Simulation summary

cod adsorbed on Rh(111), cod: 1,5-cyclooctadiene
functional: rev-vdW-DF2
remark: this method missed its lab check on binding energies
harmonic free energy of adsorption at 10 Pa and 200 °C: -0.69 eV
harmonic free energy of adsorption at 10 Pa and 300 °C: -0.39 eV
harmonic free energy of adsorption at 10 Pa and 400 °C: -0.10 eV

tellurantimony (Sb2Te3), C at the Sb position
functional: HSE06 hybrid DFT
d_min(C–Te), q = +1: 2.06 Å
off-centre displacement of the C atom at charge +1: 1.39 Å
d_min(C–Te), q = 0: 2.08 Å
off-centre displacement of the C atom at charge 0: 1.39 Å
d_min(C–Te), q = -1: 2.08 Å
off-centre displacement of the C atom at charge -1: 1.51 Å

alpha-quartz SiO2 (P3221, No. 154), H interstitial defect neighboring Zr at the Si position, charge -1, atom: O with 1 Si at 1.63 Å and 1 Zr at 2.00 Å, 2.0 Å from the defect
functional: r²SCAN ΔSCF
remark: such values missed their lab check
O 1s core-level shift relative to the perfect crystal: -3.15 eV
initial-state term of ΔEB(O 1s) (defective minus perfect crystal): -2.24 eV
core-hole screening component of the oxygen 1s XPS chemical shift vs. the defect-free crystal: -0.91 eV

the reaction RuF* → Ru* + F* on Ru(0001) precovered with 23.6 B per nm², 1.02 nm² cell
functional: harmonic transition-state theory on r²SCAN+rVV10//rev-vdW-DF2
remark: the same calculation in rev-vdW-DF2 missed its lab check on clean surfaces' barriers; the surface itself rearranges; the layer rearranges into a lower form than its reference; the layer has a lower arrangement that the search missed; the search may have missed a lower arrangement of the layer; only an estimate, as no saddle converged
log10 kb (s⁻¹ per site, unit coverages) at 300 °C: 7.1

SiC (F-43m, No. 216), four-layer ABAB-stacked (hexagonal) inclusion on (111), both faces together
functional: LDA on r²SCAN geometries
remark: not checked against measurements
fault energy per unit area: 22.8 mJ/m²

aqueous-phase reaction between HF and GeH(GeH3)2(SiH3) forming GeF(GeH3)2(SiH3) and H2, undissociated molecules at 1 mol/L in pure water, no explicit solvent
functional: DLPNO-CCSD(T)/CBS//B3LYP-D4 plus ωB97M-V/SMD solvation
remark: checked against only a few measurements; the continuum hydrates HF too weakly
G(products) − G(reactants) at 25 °C: -12.0 kJ/mol

pseudomorphic V on bare TiN(111), ending in Ti, 2 monolayers
functional: r²SCAN+rVV10
remark: the slab's magnetism may be an artefact
WF: 3.68 eV
d_min(first layer–Ti_sub): 2.68 Å
first-layer Bader charge per atom: -0.20 e
magnitude of the Hirshfeld spin moment per top-layer atom: 2.23 Bohr magnetons
surface-layer d-band centre with respect to the Fermi level: 0.85 eV

gaseous VOF3, name: trifluorooxovanadium
functional: binary-encounter-Bethe (BEB) theory on Hartree-Fock orbitals with an ωB97M-V threshold
remark: not checked against measurements; Hartree-Fock's electronic state may differ from DFT's
electron collisional ionisation rate coefficient in a Maxwellian plasma with kT_e = 2 eV: 1.4e-17 m³/s
electron collisional ionisation rate coefficient in a Maxwellian plasma with kT_e = 3 eV: 2.4e-16 m³/s
electron collisional ionisation rate coefficient in a Maxwellian plasma with kT_e = 5 eV: 2.9e-15 m³/s
electron collisional ionisation rate coefficient in a Maxwellian plasma with kT_e = 10 eV: 2.5e-14 m³/s

a-In-Ga-Zn-O (In:Ga:Zn = 2:2:1) containing an H_i defect, mean over sites
functional: DD-PBE0
remark: a learned potential made the glass; not checked against measurements; some of its traps are shallow in r2SCAN, and may ionise in a larger cell
Ec − ε(+/−): -0.27 eV
energy of the conduction band minimum relative to the (+1/-1) transition level, after any downhill hop at each charge: -0.27 eV

Ru6Nb7B8 (P6/m, No. 175), r2SCAN structure
functional: PBEsol + Boltzmann transport with a constant mean free path
remark: the same calculation in r2SCAN missed its lab check; a component's sign depends on the scattering that is assumed; so anisotropic that a polycrystal's value can lie far from the mean
ordinary RH (B ∥ a, B → 0, 295 K): 1.47 ×10⁻¹⁰ m³/C
RH (ordinary, B → 0, B ∥ c, T = 295 K, negative if electron-like): -12.6 ×10⁻¹⁰ m³/C
directional mean of the ordinary Hall coefficient for ωcτ ≪ 1 at 295 K (RH < 0 for electrons): -3.22 ×10⁻¹⁰ m³/C

non-crystalline In-Ga oxide of metal composition In:Ga = 2:1, In atom (bonded to 6 O at 2.10 to 2.39 Å), defect-free, quenched sample 2
functional: LAK on r²SCAN geometries
remark: such values missed their lab check, which had only other elements; a learned potential made the glass
¹¹⁵In NMR quadrupolar coupling parameter C_Q: 212 MHz

hydroxylated monoclinic HfO2(-111), with 2.3 terminal OH and 2.3 bridging OH per nm², O atom (in CO2; bonded to C, and to Hf of the surface; one of 2 alike) of reacted CO2 (turned into CHO3 (with OH from the slab, on Hf)), coverage 0.76 per nm²
functional: PBEsol ΔSCF on r²SCAN+rVV10 geometries
remark: its lab check passed, but had no case like this; other products may be lower
oxygen 1s ionisation energy referred to the adsorbate-free surface's vacuum level after calibration against a single measured line: 537.35 eV
O 1s core-level shift with respect to the substrate line: 2.01 eV